First-principles data

1. Lu2Si2O7 in P21/m, N substituting for O (site 5 of 5), 1 in 28: PBEsol energy of substitution 5.48 eV
2. B1 CdS, point defect Ge_Cd, 1/27 substitution: MACE-MPA-0+D3(BJ) (machine-learned potential) energy of substitution 0.56 eV
3. TlCu2BiCl6 in R-3, Pb substituting for Bi, 1 in 4: MACE-MPA-0 (machine-learned potential) (remark: doubtful: it relaxed to a cell whose proportions differ from the given one's by over 8%) energy of substitution -0.38 eV
4. Ga4 S1 Se2 Te1 in P3m1, point defect As_S, 1/4 substitution: PET-OMat-S (machine-learned potential) (remark: doubtful: it includes the strain energy of another functional's geometry) energy of substitution 1.12 eV
5. In2 Pt2 Sr1 in P-1, point defect Ga_In (4-fold site), 1/12 substitution: MACE-MPA-0 (machine-learned potential) energy of substitution -0.18 eV
6. TiMo2Si2C5 in P3m1, In substituting for Si (site 1 of 2), 1 in 8: HSE06 energy of substitution 2.67 eV
7. tetragonal zircon BiVO4 in I41/amd, Ti substituting for V, 1 in 6: r2SCAN energy of substitution 0.85 eV
8. Ge1 O8 Zr3 in I-42m, point defect P_Ge, 1/4 substitution: PET-OMat-S (machine-learned potential) energy of substitution -1.44 eV
9. Ag7 Al1 in Pmmm, point defect Au_Ag (site 3 of 4), 1/28 substitution: PBEsol (remark: doubtful) energy of substitution -0.15 eV
10. Ga1 Rh9 W2 in P4/mmm, point defect Ta_W, 1/8 substitution: PET-MAD-S 1.6 (machine-learned potential) energy of substitution -1.54 eV
11. Mo1 N2 Zr1 in Pnma, point defect C_N (next to 3 Mo and 3 Zr), 1/16 substitution: HSE06 energy of substitution 0.86 eV
12. In1 Ni6 Sn1 in P4/mmm, point defect Fe_Ni (next to 2 In, 8 Ni and 2 Sn), 1/24 substitution: PET-OMat-S (machine-learned potential) energy of substitution 0.42 eV
13. NaPb2O6I in P21/c, Cl substituting for O (site 1 of 3), 1 in 24: PBEsol energy of substitution 1.73 eV
14. T′-phase La₂CuO₄, point defect Si_Cu, 1/5 substitution: optPBE-vdW (remark: doubtful: it includes the strain energy of another functional's geometry) energy of substitution -4.32 eV
15. N4 Ta1 Ti2 Zr1 in P2/m, point defect Sn_Zr, 1/4 substitution: LDA (remark: doubtful: it includes the strain energy of another functional's geometry) energy of substitution 6.90 eV
16. Cr3Si-type Nb₃Al, point defect Au_Al, 1/8 substitution: TM (remark: doubtful: it includes the strain energy of another functional's geometry) energy of substitution 0.08 eV
17. As2 Ga5 In1 P4 in C222, point defect Zn_Ga (site 1 of 3), 1/10 substitution: r2SCAN energy of substitution 0.86 eV
18. NbO in Pm-3m, Ag substituting for Nb, 1 in 12: PBEsol energy of substitution 3.51 eV
19. Sc5AgS8 in I-4m2, P substituting for S (next to 4 Sc), 1 in 16: BEEF-vdW (remark: doubtful: it includes the strain energy of another functional's geometry) energy of substitution 3.02 eV
20. fergusonite LaNbO4 in C2/c, Sr substituting for La, 1 in 4: r2SCAN energy of substitution 4.44 eV
21. Al1 Cl3, point defect Zn_Al in a sheet, 1/8 substitution: mBEEF (remark: doubtful: it includes the strain energy of another functional's geometry) energy of substitution 4.32 eV
22. Hf2 Mg1 Pd9 in P4/mmm, point defect Li_Pd (site 2 of 4), 1/18 substitution: r2SCAN+SOC (remark: doubtful: it includes the strain energy of another functional's geometry) energy of substitution 0.54 eV
23. Cu3Au-type PtCu₃, point defect Cd_Cu, 1/24 substitution: PET-OMat-S (machine-learned potential) energy of substitution 0.12 eV
24. Ni1 O4 W1 in P2/c, point defect Cu_Ni, 1/4 substitution: PBEsol energy of substitution 0.62 eV
25. CrB-type ZrSi, point defect In_Si, 1/12 substitution: HSE06 energy of substitution 1.84 eV
26. TiCu2Al in Fm-3m, Cr substituting for Cu, 1 in 16: PET-OMat-S (machine-learned potential) energy of substitution 0.68 eV
27. Au2 Ba4 O8 Sr1 in I4/mmm, point defect La_Ba, 1/12 substitution: r2SCAN+D4 (remark: doubtful: it includes the strain energy of another functional's geometry) energy of substitution -1.58 eV
28. BiTe2Br4 in P-1, Sb substituting for Te (site 2 of 2), 1 in 8: rVV10 energy of substitution 0.26 eV
29. Al1 Cr1 La3 S7 in P6₃, point defect Cl_S (site 1 of 3), 1/14 substitution: PBEsol energy of substitution 0.37 eV
30. Au1 Sb4 Te7 in P-3m1, point defect Sn_Sb (site 2 of 2), 1/12 substitution: rVV10 energy of substitution -0.28 eV
31. Ag1 Ba2 Zn7 in P-4m2, point defect Al_Zn (site 3 of 5), 1/28 substitution: r2SCAN+D4 (remark: doubtful: it includes the strain energy of another functional's geometry) energy of substitution -0.16 eV
32. Pd1 Sr2 in I4/mmm, point defect Pt_Pd, 1/9 substitution: HSE06 (remark: doubtful: it includes the strain energy of another functional's geometry) energy of substitution -0.47 eV